DFT results

## aqueous InCl2(H2O)-AsH2 + H3PO4 reaction (In–As cleavage, InAs cluster model), 3 extra explicit H2O, [etchant] = 1 M, incoming ligand coordinates to the metal first
ωB97M-V/SMD//B3LYP-D4 results
remark: this method missed its lab check; includes the metal's uptake of water; the metal may hold too few waters
electronic energy change from the separated reactants to the first intermediate (metal bearing a new group other than water, bond still intact): -73.4 kJ/mol
TS2 electronic energy (2 × H transfer, vs. free reactants): -0.7 kJ/mol